Computed values

- Mg at the Σ5 (310)[001] symmetric tilt grain boundary in fcc Rh, most stable site, one solute atom per 0.91 nm²: r²SCAN minimum Mg-Rh distance from the solute 2.70 Å, Bader charge of the Mg solute 1.62 e, Voronoi polyhedral volume of the Mg solute atom 16.8 Å3